Simulation summary

We ran PBEsol on the (010) monoclinic Zr2Ti2C3 surface [C2/m] (4.8 Å film) and found that its electron work function is 3.29 eV.